DFT results

compound & symmetry & case & theory & remark & γ_surf [J/m^2] & experiment \\
\hline
In2AsSb(11-20) surface & R3m, rhombohedral & thickness t = 4.5 Å & GGA-PBEsol & - & 0.38 & - \\
Tl2ZnGeSe4(100) surface & I-42m, tetragonal & thickness t = 7.9 Å & PET-OMAD-S (machine-learned potential) & - & 0.18 & - \\
Ni2GeSi(100) surface & P21, monoclinic & thickness t = 9.3 Å & PET-OMat-S (machine-learned potential) & - & 0.56 & - \\
α-Ti(0001) surface & - & thickness t = 13.9 Å & DFT-LDA & doubtful: it includes the strain energy of another functional's geometry & 2.17 & Ti (P63/mmc): mean surface energy 1.7 J/m² \\
orthorhombic PbCl2(010) surface & - & thickness t = 4.5 Å & r²SCAN & - & 0.11 & - \\
Pb3SSe2(100) surface & Immm, orthorhombic & thickness t = 8.5 Å & GGA-PBEsol & - & 0.36 & - \\
PbSnSeTe(11-20) surface & R3m, rhombohedral & thickness t = 8.7 Å & PET-MAD-S 1.6 (machine-learned potential) & - & 0.23 & - \\
CuTe2I(110) surface & P21/c, monoclinic & thickness t = 8.0 Å & GGA-PBEsol & - & 0.30 & - \\
YP & Fm-3m & (001) surface, 8.4 Å film & rev-vdW-DF2 & doubtful: it includes the strain energy of another functional's geometry & 0.96 & - \\
ZrTiO4(110) surface & Pmc21, orthorhombic & thickness t = 7.1 Å & GGA-PBE & doubtful: it includes the strain energy of another functional's geometry & 0.41 & - \\
HfZrN2 & P4/mmm & (110) surface, 9.1 Å film & PET-OMAD-S (machine-learned potential) & - & 1.41 & - \\
CrMoCN(11-20) surface & P-6m2, hexagonal & thickness t = 6.9 Å & GGA-PBEsol & doubtful & 3.24 & - \\
B20 MnSi(001) surface & P213, cubic & thickness t = 4.5 Å & GGA-PBEsol & - & 2.45 & - \\
Cu4Zn(110) surface & I4/m, tetragonal & thickness t = 8.2 Å & r²SCAN+D4 & doubtful: it includes the strain energy of another functional's geometry & 2.06 & - \\
RuNiSi4(101) surface & P4/mmm, tetragonal & thickness t = 12.8 Å & r²SCAN & doubtful: it includes the strain energy of another functional's geometry & 1.06 & - \\
GaPO4(100) surface & I-4, tetragonal & thickness t = 10.0 Å & MS2 & doubtful: it includes the strain energy of another functional's geometry & 0.91 & - \\